DFT results

formula, theory, remark, result
Mo diffusion along the Σ7 (21-30)[0001] symmetric tilt grain boundary in hcp Ru, r2SCAN meta-GGA, this method missed its lab check; may depend on the cell's width, "activation energy including any defect formation (along [0001]) 2.55 eV; activation energy in the easiest direction minus the bulk's -2.71 eV; activation energy in the easiest direction minus the bulk's, plus the segregation energy -3.12 eV"
diffusion of Pd through the fcc Cu lattice, r2SCAN meta-GGA, this method missed its lab check, activation energy including any defect formation 2.07 eV
diffusion of Hf through the fcc Ir lattice, r2SCAN meta-GGA, this method missed its lab check, activation energy including any defect formation 4.18 eV
diffusion of Te through the fcc Rh lattice, RPBE, the same calculation in r2SCAN missed its lab check, activation energy including any defect formation 2.91 eV
O diffusion along the Σ11 (332)[1-10] symmetric tilt grain boundary in bcc Mo, DFT (PBEsol), the same calculation in r2SCAN missed its lab check, activation energy including any defect formation (along [1-10]) 2.03 eV; activation energy including any defect formation (along [11-3]) 1.30 eV